DFT results

crystal & space group & case & theory & remark & result \\
\hline
C₃Hf₂NbW & P1̄, no. 2 & - & GGA-PBEsol & - & computed energy gap 0.00 eV \\
Al₂GeLa₂O₁₀Si & C2, no. 5 & - & HSE06+BSE & doubtful & ground-state direct-exciton binding energy 0.963 eV; refractive index at 589 nm including excitonic effects 1.936 \\
Sb2SnSe5 & P1 & neutral Se-on-Sb antisite (site 1 of 2), 32-atom cell, from the pure elements & r2SCAN+D3(BJ) & doubtful & energy of formation 1.29 eV \\
IrLa₄PdTe₂ & P2/m, no. 10 & Pd_Te⁰ defect (site 2 of 2), 32-atom cell, μ_i = μ_i(pure element) & GGA-PBEsol & - & energy of formation 2.59 eV \\
C₂MnO₆ & R3̄, no. 148 & 2D slab, thickness of 4 layers & HSE & - & VBM depth below vacuum 8.98 eV \\
Pt₂SrZn₄ & P4₂/mnm, no. 136 & - & r2SCAN+SOC & doubtful: it includes the strain energy of another functional's geometry & formation energy from the elements -0.60 eV/atom \\
ZnInGeN3 & P21 & neutral Zn vacancy, 36-atom cell & HSE & doubtful & computed max. energy gap near E_F 1.157 eV \\
Ge₂ScSn & Cmcm, no. 63 & - & LDA & doubtful: it includes the strain energy of another functional's geometry & formation energy from the elements -0.33 eV/atom \\